Computed values

According to PET-OMAD-S (machine-learned potential), Al5 As2 Bi1 P2 in No. 160 (biaxial ε_∥ = -0.5%, (0001) plane) has a strain energy E_s of 0.499 meV/atom and an average in-plane stress (tensile positive) of -0.696 GPa.